When the elementary step C2H2_ad → 2 CH_ad on Si-terminated CoSi2(111) is calculated with rev-vdW-DF2 (remark: this method missed its lab check; the saddle has no imaginary mode on a rigid slab), the energy barrier for the surface reaction from the adsorbed initial state is 2.08 eV and the TS energy vs. gas-phase reactant is -0.41 eV. We ran rev-vdW-DF2 on splitting of IrH(PF3)2* into IrH(PF3)* + PF3* on the mixed aluminum/iridium-terminated IrAl(110) surface (remark: this method missed its lab check; only an estimate, as no saddle converged) and found that its energy barrier for the surface reaction from the adsorbed initial state is 0.94 eV. When CH3CH* → CH2CH* + H* on Ir(111) is calculated with r2SCAN+rVV10//rev-vdW-DF2 (remark: the same calculation in rev-vdW-DF2 missed its lab check), the energy barrier for the surface reaction from the adsorbed initial state is 0.29 eV. When decomposition of adsorbed Si(CH3)2(CHCH2) to adsorbed Si(CH3)2 and adsorbed CH2CH on the Cu(111) surface is calculated with optB88-vdW//rev-vdW-DF2 (remark: the same calculation in rev-vdW-DF2 missed its lab check), the energy barrier for the surface reaction from the adsorbed initial state is 0.98 eV.